Compound, Case, Method, Remark, Nuclear quadrupole coupling constant C_Q of ¹⁷O [MHz], Asymmetry parameter η of the electric field gradient tensor
amorphous InGaZnO4, "O atom (bonded to 1 In, 2 Ga and 1 Zn; 3.15 Å from the defect) at an O vacancy (charge 0; the missing O was bonded to 1 In, 1 Ga and 2 Zn; nearest metals Zn at 1.5 Å, Ga at 2.0 Å, Zn at 2.3 Å, In at 2.9 Å and Ga at 3.3 Å)", r2SCAN, such values missed their lab check; a learned potential made the glass, 1.24, 0.74